NbSi2C3 in Cmc21 | DFT (PBE) | mean bond length at the Nb site for 4-fold coordination: 2.175 Å
LaYNb2O8 in C2 | DFT (PBEsol) | mean bond length at the Nb site for 4-fold coordination: 1.892 Å
K4Ag2NbVS8 in F222 | DFT (r2SCAN) | mean bond length at the Nb site for 4-fold coordination: 2.292 Å